r2SCANh gives Ba7CuNb16O48 (Pm) (remark: the magnetic order is undecided) a net magnetization of 0.0 μB/atom.
DFT-r2SCAN predicts that Al2N3H3 (Cmc2_1) has a net magnetization of 0.0 μB/atom.